Computed values

rhombohedral EuNbF6 in R-3m, rhombohedral, recoil-free γ-ray resonance absorption by europium-151 | DFT-r2SCAN | isomer shift against EuF3 (Eu): -12.4 mm/s | quadrupole coupling (Eu): 0.20 mm/s | field gradient Vzz (Eu): 0.161 ×10²¹ V/m² | field gradient's asymmetry (Eu): 0.00